crystal; system; functional; shortest bond from adsorbate H to surface Ir [Å]
atomic H coadsorbed with 12.8 preadsorbed F atoms per nm² on Ir(211); slab cell with a surface area of 1.09 nm²; rev-vdW-DF2; 1.71